Simulation summary

| Compound | System | Functional | Arsenic-75 quadrupolar coupling constant CQ [MHz] | η | Local spin population from Voronoi analysis [electrons] | Atomic s spin population ρs (PAW sphere) [electrons] | PAW-sphere p spin population of the atom [electrons] |
|---|---|---|---|---|---|---|---|
| GaAs | Fe_{i} defect, charge +1, spin 3/2, about C3v symmetry, nucleus: As with 4 Ga at 2.39 to 2.46 Å, 5.01 Å from the atom with the most spin | HSE06 | 36.4 | 0.00 | 0.004 | 0.001 | 0.003 |